Simulation summary

At the HSE06 level, Heusler TaNi2Al (+0.5% biaxial strain in the (001) plane) shows a computed band-gap energy of 0.0 eV. Measurements on unstrained TaNi2Al (Heusler, Fm-3m) find a band gap of 0 eV (a metal, no gap).

According to PBEsol, BaSrPdGa in R3m, No. 160 (at 4 GPa) has a volume per atom of 29 A^3/atom.

According to PBE0@PBE, ordered Si0.5Sn0.5 in P63mc, No. 186 (at 4 GPa) has a computed band-gap energy of 1.5 eV.

At the HSE12 level, SrMgIn2Al in I-4m2 shows a density of electronic states g(E) within roughly 0.2 eV on either side of the Fermi level of 0.206 states/eV per atom.

At the PET-OMat-S (machine-learned potential) level, Pb4CdSTe4 in R3m, No. 160 (+2.4% shear strain between [11-20] and [1-100]) shows a frequency of the lowest Γ-point optical mode (negative values denote imaginary frequencies) of 18.50 cm⁻¹.

According to HSE06+D3, Ag2TeBr6 in R-3, No. 148 has a volume per atom of 30 A^3/atom.

According to HSE12s, Sc2N in I41/amd, No. 141 has a density of electronic states g(E) within roughly 0.2 eV on either side of the Fermi level of 0.810 states/eV per atom.

At the r2SCAN level, Mg2InN in P63/mmc, No. 194 shows a formation energy per atom of -0.6 eV atom⁻¹.

At the PET-OMAD-S+D3(BJ) (machine-learned potential) level, Al3PAs2 in P63mc, No. 186 (-3% uniaxial strain along [1-100], other dimensions held) shows an energy difference ΔE with respect to the unstrained lattice of 8.191 meV per atom and a stress along the uniaxial loading direction (positive for tension) of -4.136 GPa.

At the r2SCAN level, ScSbSe in P4/nmm (+1.5% uniaxial strain along [001]) shows a computed band-gap energy of 0.0 eV.

At the MACE-MPA-0 (machine-learned potential) level, Zr4Si3GeTe2Se2 in Fmm2, No. 42 (remark: doubtful: it relaxed to a cell whose proportions differ from the given one's by over 8%) shows a volume per atom of 20 A^3/atom.

At the HSE06 level, In2HfN3 in P-3m1 shows a formation energy per atom of -0.3 eV atom⁻¹.

At the mBJ level, ordered Sc0.5Al0.5N in R-3m, No. 166 (at 2.5 GPa) shows a computed minimum vertical band gap of 3.408 eV.

At the LDA level, ordered Sn0.5Ge0.25Si0.25 in R3m, No. 160 (-1.5% biaxial strain in the (0001) plane) shows an energy difference ΔE with respect to the unstrained lattice of 5.414 meV per atom and an average in-plane stress (tensile positive) of -2.138 GPa.

According to PBEsol, Rb2Zn2OSeS in Cm, No. 8 has an ε(0) of 10.

At the rev-vdW-DF2 level, In2HfCl2Br4 in C2/m, No. 12 shows an effective mass of electrons of 1.33 m_0.

At the HSE06 level, HgAl4Sb4S in R3m, No. 160 shows a formation energy per atom of -0.3 eV atom⁻¹.

According to PET-OMAD-S (machine-learned potential), ordered InTe0.5S0.5 in Pmn21, No. 31 (remark: doubtful) has a lattice thermal conductivity at 300 K, averaged over x, y and z of 1.835 W/(m·K) and a mean phonon thermal conductivity κph at 300 K, excluding phonon-isotope scattering of 1.843 W/(m·K).

At the HSE06 level, CaCd5As4 in P-3m1, No. 164 (remark: doubtful) shows a computed band-gap energy of 0.2 eV.

According to HSE06, ZrCuPdAl in F-43m, No. 216 has a computed band-gap energy of 0.0 eV.

According to r2SCAN+D3(BJ), HfTeSe in C2/m, No. 12 (+1.5% biaxial strain in the (100) plane) has a lattice parameter a of 14.47 Å, a unit cell dimension b of 3.929 Å, a lattice parameter c of 6.781 Å, a mass per unit volume of 7.366 g/cc, a mean distance to the closest neighbouring atom of 2.748 Å and a shortest Te–X distance (X in the first shell) of 2.902 Å.

At the r2SCAN+D3(BJ)-ATM level, MgGeBi2 in I-42d, No. 122 shows a formation energy per atom of 0.1 eV atom⁻¹.

According to r2SCAN, Ta3Ti3Ge2Si in P-62m, No. 189 (on the lattice of Zr3Ti3Ge2Si) (remark: doubtful) has a ρ(300 K) of 221 μΩ·cm.

According to N12-SX, AgBSe2 in Cc, No. 9 (at 8 GPa) has a computed band-gap energy of 0.8 eV.

According to M11-L, KPS2 in P-3m1, No. 164 has an effective mass of electrons of 0.24 m_0.

At the PBEsol level, Cd4MnSe2Te3 in Imm2 (remark: not the ground state) shows a Hill shear modulus of 13.71 GPa, an E_Hill of 37.40 GPa, a max. atomic spin moment ms of 4.331 μ_B, a ν_VRH of 0.364, a vL (polycrystal) of 3.375 km s⁻¹ and a transverse sound velocity vt of the polycrystalline aggregate of 1.560 km s⁻¹.

At the HSE06 level, Al2SnS in I-42d, No. 122 shows a computed minimum vertical band gap of 1.892 eV.

At the PBEsol level, In3AlSb3As in Cm, No. 8 shows a Debye temperature derived from elastic moduli of 219.9 K.

According to PBEsol, Cd3Hg2S2Te3 in Imm2, No. 44 has a Hill shear modulus of 14.98 GPa, an E_Hill of 40.60 GPa, a ν_VRH of 0.355, a vL (polycrystal) of 3.198 km s⁻¹, a transverse sound velocity vt of the polycrystalline aggregate of 1.515 km s⁻¹ and a Debye temperature derived from elastic moduli of 163.0 K.

According to PET-OMat-S (machine-learned potential), Pt3RhCu2Al6 in I4mm, No. 107 (+2% biaxial strain in the (001) plane) has an energy difference ΔE with respect to the unstrained lattice of 4.892 meV per atom and an average in-plane stress (tensile positive) of 2.715 GPa.

According to HSE06, MgCdSn2P4 in I-4 has a computed band-gap energy of 1.7 eV.

At the sX-LDA level, Y2O2Se (yttrium oxyselenide) in P-3m1, No. 164 shows a computed band-gap energy of 2.8 eV.